r²SCAN run on Ni3Mg2P (space group R-3m, no. 166) finished: average QTAIM atomic volume of Mg = 5.5 Å³, average QTAIM atomic volume of Ni = 15.8 Å³, average QTAIM atomic volume of P = 17.4 Å³
HSE run on Hf2PdGe2 (space group C2/m) finished: calculated bandgap = 0.00 eV